At the r²SCANh level, In4Sn2RuSi2O9 in I4/mmm shows a total (electronic + ionic) dielectric constant of 22.4.
At the r²SCAN+U+V (U and V by linear response) level, Mg2TiCl6 in P-31m (element: Ti) shows a maximum local magnetic moment (r2SCAN+U+V) of 1.61 Bohr magnetons.